We ran r²SCAN+rVV10 shifted to the HSE06 gap on BaTm2Se4 (space group Pnma) and found that its n(0) is 2.48, its optical dielectric constant is 6.16, its 589 nm refractive index is 2.65, its optical birefringence (λ → ∞) is 0.052, its birefringence at a wavelength of 589 nm is 0.073 and its E_onset (direct absorption, α = 1/μm) is 2.97 eV.
We ran r²SCAN on Mg2Pd2AgZn5 (space group P4/mbm) and found that its interband imaginary permittivity ε″ at 0.5 eV is 117, its interband imaginary permittivity ε″ at 0.75 eV is 95, its interband imaginary permittivity ε″ at 1 eV is 53, its interband imaginary permittivity ε″ at 1.25 eV is 33, its interband imaginary permittivity ε″ at 1.5 eV is 23 and its interband imaginary permittivity ε″ at 2 eV is 12.
We ran r²SCAN on La2RhIr (space group P21/m) and found that its formation enthalpy is -0.76 eV per atom.
We ran r²SCAN on Ta3O6N (space group Cm) and found that its elastic tensor component C46 is -2.4 GPa.
We ran r²SCAN+rVV10 on Pa2BrCl8 (space group C2/m) and found that its shortest Pa–Cl bond length is 2.49 angstrom and its shortest Pa–Br bond length is 2.88 angstrom.
We ran r²SCAN on PtCa4N (space group #15) and found that its V_zz(N) is -0.76 ×10²¹ V/m², its asymmetry parameter η of the N EFG tensor is 0.50, its magnitude of C_Q(N) is 0.377 MHz and its frequency of the uppermost N NQR line is 0.330 MHz.
When Ni2MnNb (space group #123) is calculated with r²SCAN, the average imaginary part of the interband relative permittivity (800–2500 nm) is 37.
When Au3MgBa3 (space group #12) is calculated with r²SCAN, the mean net atomic charge of Ba from Bader analysis is 1.17 e, the mean net atomic charge of Mg from Bader analysis is 1.28 e and the mean net atomic charge of Au from Bader analysis is -1.59 e.
When VTl2LiCl6 (space group #12) is calculated with r²SCAN+U+rVV10, the maximum integrated spin magnetization within an atomic sphere is 1.73 Bohr magnetons.
We ran r²SCAN on Ir-193 Moessbauer spectrometry of Au3Ir2Ti3 (space group #189) and found that its Ir Mössbauer isomer shift with respect to iridium metal is 1.61 mm/s.
We ran r²SCAN on RaHfB2O6 (space group #167) and found that its shortest B–O bond length is 1.37 angstrom, its shortest Hf–O bond length is 2.07 angstrom and its shortest Ra–O bond length is 2.94 angstrom.
We ran r²SCAN on FePt5P (space group P4/mmm) and found that its V_zz(Fe) is -0.95 ×10²¹ V/m², its asymmetry parameter η of the Fe EFG tensor is 0.75, its V_zz(P) is 1.23 ×10²¹ V/m² and its asymmetry parameter η of the P EFG tensor is 0.09.
We ran r²SCAN+rVV10 on AgGeTe3 (space group #9) and found that its electron occupation of the 4d subshell per silver atom is 9.9, its VBM-referenced center of mass of the occupied Ag 4d partial DOS is -3.84 eV, its electron occupation of the 4s subshell per germanium atom is 1.4, its VBM-referenced center of mass of the occupied Ge 4s partial DOS is -9.34 eV, its electron occupation of the 4p subshell per germanium atom is 2.5 and its electron occupation of the 5s subshell per tellurium atom is 1.8.
We ran r²SCAN on WPt2Ge3 (space group Pmc21) and found that its density of states at the Fermi level with spin-orbit coupling is 0.20 per eV per atom.
We ran r²SCAN shifted to the HSE06 gap on Cu3FrO2 (space group #164) and found that its n(0) is 2.05, its optical dielectric constant is 4.21, its 589 nm refractive index is 2.19, its optical birefringence (λ → ∞) is 0.295, its birefringence at a wavelength of 589 nm is 0.414 and its E_onset (direct absorption, α = 1/μm) is 2.75 eV.
When Y2LiKO4 (space group #63) is calculated with r²SCAN, the volume is 14.2 Å³ per atom.
We ran r²SCAN+rVV10 on Co(BrO4)2·6H2O (space group #164) and found that its average Bader volume of Co is 9.1 Å3, its average Bader volume of H is 1.9 Å3, its average Bader volume of Br is 9.5 Å3 and its average Bader volume of O is 16.4 Å3.
When La4SiTe2S (space group #10) is calculated with r²SCAN+rVV10, the elastic tensor component C44 is 54.1 GPa, the elastic tensor component C55 is 53.3 GPa, the elastic tensor component C66 is 38.1 GPa, the elastic tensor component C15 is -23.3 GPa, the elastic tensor component C25 is 22.4 GPa and the elastic tensor component C35 is 0.1 GPa.
We ran r²SCAN on TlRhPaS3 (space group Cmcm) and found that its DOS at E_F is 0.16 per eV per atom.
We ran r²SCAN+rVV10 on C9H12N4O4S (space group #2) and found that its average Bader volume of C is 7.8 Å3, its average Bader volume of H is 5.5 Å3, its average Bader volume of O is 15.3 Å3, its average Bader volume of N is 13.8 Å3 and its average Bader volume of S is 29.5 Å3.
When Hf6Fe5Cu (space group Immm) is calculated with r²SCAN, the density of states at the Fermi level with spin-orbit coupling is 0.44 per eV per atom and the cohesive energy E_c including the spin-orbit interaction is 5.38 eV per atom.
When PtNiZrSc (space group #216) is calculated with r²SCAN, the absorption cross section per unit volume of a small sphere in water from 400 to 700 nm is 21 μm²/μm³ and the absorption cross section per unit volume of a small sphere in water from 700 to 1350 nm is 7.6 μm²/μm³.
We ran r²SCAN on Cr2Y2Ge2C (space group #12) and found that its mean net atomic charge of Y from Bader analysis is 1.72 e, its mean net atomic charge of Cr from Bader analysis is 0.59 e, its mean net atomic charge of Ge from Bader analysis is -1.40 e and its mean net atomic charge of C from Bader analysis is -1.83 e.
We ran HSE on AmOCl (americium oxychloride) (space group #129) and found that its computed energy band gap is 2.25 eV.
When Au2Ba3As4 (space group #12) is calculated with r²SCAN+rVV10, the L* (CIELAB colour) is 68, the CIELAB a* is -2, the b* coordinate in CIELAB colour space is -1 and the C* (CIELAB color) is 2.
When ZnMg3Ba (space group #194) is calculated with r²SCAN, the Drude plasma energy ħΩ_p is 3.68 eV, the r.m.s. Fermi speed is 4.75 ×10⁵ m/s, the interconnect figure of merit ρλ is 18.9 ×10⁻¹⁶ Ω m², the smallest intraband plasma frequency is 3.51 eV, the ω_p,max is 4.00 eV and the electrical resistivity times electron mean free path (ρ·λ) for transport along the best axis is 18.2 ×10⁻¹⁶ Ω m².
We ran r²SCAN shifted to the HSE06 gap on Cu2MnSnSe3S (space group Cm) and found that its computed energy difference ΔE (absorption onset minus band gap) is 0.03 eV, its E_onset (direct absorption, α = 10/μm) is 1.77 eV, its 589 nm absorption coefficient due to k-conserving transitions is 19 per μm and its ideal solar cell efficiency η (thickness L = 0.5 μm, direct absorption) is 30.3 %.
We ran r²SCAN on In3Au2Pd3 (space group #193) and found that its L* (CIELAB colour) is 81, its CIELAB a* is 4, its b* coordinate in CIELAB colour space is 7 and its C* (CIELAB color) is 8.
When NbAuAl (space group I4mm) is calculated with r²SCAN, the N_4d(E_F) of Nb in states/(eV·Nb atom) is 1.21, the N_5d(E_F) of Au in states/(eV·Au atom) is 0.14 and the N_3p(E_F) of Al in states/(eV·Al atom) is 0.23.
When C16H22La2O14P4 (space group #2) is calculated with r²SCAN+rVV10, the V_zz(La) is -7.80 ×10²¹ V/m², the asymmetry parameter η of the La EFG tensor is 0.84, the magnitude of C_Q(La) is 38.9 MHz and the frequency of the uppermost La NQR line is 7.70 MHz.
We ran HSE on Li3CaReN3 (space group R-3) and found that its computed minimum direct band gap is 1.95 eV, its computed E_gap with SO coupling is 1.80 eV and its computed minimum direct band gap with spin-orbit coupling is 1.89 eV.
We ran r²SCAN on Zn6PtSr2 (space group #164) and found that its magnitude of C_Q(Zn) is 11.7 MHz and its frequency of the uppermost Zn NQR line is 3.29 MHz.